DFT results

- triclinic ferrous titanate (FeTiO3) (P-1), element: Fe: r²SCAN+U+V (U and V by linear response) r2SCAN+U+V band gap 4.48 eV
- rhombohedral nickel trifluoride (NiF3) (R-3), element: Ni: r²SCAN+U+V (U and V by linear response) r2SCAN+U+V band gap 1.84 eV
- hexagonal LiFeScS3 (P6_322), element: Fe: r²SCAN+U+V (U and V by linear response) r2SCAN+U+V band gap 3.09 eV
- orthorhombic vanadium dichloride (VCl2) (Pnn2), element: V: r²SCAN+U+V (U and V by linear response) r2SCAN+U+V band gap 5.71 eV
- tetragonal Fe2VF6 (P4_2/mnm), element: V: r²SCAN+U+V (U and V by linear response) r2SCAN+U+V band gap 4.31 eV
- monoclinic LiAgCrF6 (C2/c), element: Cr: r²SCAN+U+V (U and V by linear response) r2SCAN+U+V band gap 2.27 eV
- tetragonal Co2(PO4)F (I4_1/amd), element: Co: r²SCAN+U+V (U and V by linear response) r2SCAN+U+V band gap 5.06 eV
- RbCuF3 (I4/mcm), element: Cu: r²SCAN+U+V (U and V by linear response) r2SCAN+U+V band gap 5.04 eV
- spinel cobalt(II) orthosilicate, element: Co: r²SCAN+U+V (U and V by linear response) r2SCAN+U+V band gap 4.48 eV
- RbFeF3 (Cmmm), element: Fe: r²SCAN+U+V (U and V by linear response) r2SCAN+U+V band gap 5.00 eV
- cubic CuFeCr4S8 (F-43m), element: Fe: r²SCAN+U+V (U and V by linear response) r2SCAN+U+V band gap 0.56 eV
- CuCl2 (I-42d), element: Cu: r²SCAN+U+V (U and V by linear response) r2SCAN+U+V band gap 2.12 eV